Computed values

LAK on r2SCAN geometries run on amorphous oxide of In and Ga in the atomic ratio 1:5, Ga atom (with a share of the trapped electrons; neighbours O at 1.92, 1.92 and 1.97 Å; nearest metal Ga at 2.50 Å; 1.87 Å from the defect) at an O vacancy (charge 0; the missing O was bonded to 4 Ga; nearest metals Ga at 1.9 Å, Ga at 1.9 Å, Ga at 2.4 Å, Ga at 2.8 Å and Ga at 3.1 Å) (remark: such values missed their lab check; a learned potential made the glass; includes a lasting rearrangement of the glass) finished: ⁷¹Ga C_Q = -28.3 MHz, electric-field-gradient (EFG) asymmetry η = 0.74
HSE06 on r2SCAN geometries run on amorphous Ga-Zn oxide (Ga:Zn = 2:1), Ga atom (bonded to 4 O; 3.51 Å from the defect) at interstitial H (charge -1; as a hydroxyl; nearest metals Zn at 2.3 Å, Ga at 2.5 Å, Ga at 3.1 Å, Zn at 3.4 Å and Ga at 3.4 Å) (remark: such values missed their lab check; a learned potential made the glass; metals trap two of the electrons) finished: ⁷¹Ga C_Q = 17.1 MHz
LAK on r2SCAN geometries run on amorphous oxide of Ga and Zn in the atomic ratio 5:1, Ga atom (with a share of the trapped electrons; neighbours O at 1.84, 1.91 and 2.00 Å; nearest metal Ga at 2.52 Å; 1.21 Å from the defect) at an O vacancy (charge 0; the missing O was bonded to 2 Ga and 1 Zn; nearest metals Ga at 1.2 Å, Ga at 1.6 Å, Zn at 2.5 Å, Ga at 3.1 Å and Ga at 3.3 Å) (remark: such values missed their lab check; a learned potential made the glass; the sign means little, as η is near 1) finished: ⁷¹Ga C_Q = 25.8 MHz, electric-field-gradient (EFG) asymmetry η = 0.94
HSE06 on r2SCAN geometries run on amorphous oxide of In and Ga in the atomic ratio 1:2, Ga atom (bonded to 5 O; 3.36 Å from the defect) at an O vacancy (charge 0; the missing O was bonded to 1 In and 2 Ga; nearest metals Ga at 1.6 Å, In at 1.7 Å, Ga at 1.9 Å, Ga at 3.0 Å and Ga at 3.4 Å) (remark: such values missed their lab check; a learned potential made the glass) finished: ⁷¹Ga C_Q = 12.1 MHz
DFT-r2SCAN run on non-crystalline In–Ga–Zn oxide with [In]:[Ga]:[Zn] = 1:4:1, Ga atom (bonded to 4 O and 1 H; to 5 O without the defect; 2.11 Å from the defect) at an O vacancy holding one H (charge +1; as H on metal; the missing O was bonded to 2 Ga and 1 Zn; nearest metals Ga at 1.7 Å, Ga at 2.2 Å, Zn at 2.7 Å, Ga at 2.9 Å and Ga at 3.5 Å) (remark: such values missed their lab check; a learned potential made the glass) finished: ⁷¹Ga C_Q = -34.5 MHz, electric-field-gradient (EFG) asymmetry η = 0.75
DFT-r2SCAN run on amorphous oxide of Ga and Zn in the atomic ratio 1:1, Ga atom (bonded to 4 O; 2.36 Å from the defect) at interstitial H (charge -1; as a hydroxyl; nearest metals Ga at 2.4 Å, Zn at 2.5 Å, Zn at 2.5 Å, Ga at 2.8 Å and Ga at 3.0 Å) (remark: such values missed their lab check; a learned potential made the glass; metals trap two of the electrons) finished: ⁷¹Ga C_Q = -19.7 MHz, electric-field-gradient (EFG) asymmetry η = 0.56
HSE06 on r2SCAN geometries run on non-crystalline In–Ga–Zn oxide with [In]:[Ga]:[Zn] = 2:3:1, Ga atom (bonded to 5 O at 1.82 to 2.12 Å), melt-quench model no. 5, without defects (remark: such values missed their lab check; a learned potential made the glass) finished: ⁷¹Ga C_Q = -14.8 MHz
DFT-r2SCAN run on amorphous Ga2O3, Ga atom (bonded to 4 O at 1.76 to 2.14 Å), defect-free, quenched sample 5 (remark: such values missed their lab check; a learned potential made the glass) finished: ⁷¹Ga C_Q = 39.5 MHz, electric-field-gradient (EFG) asymmetry η = 0.65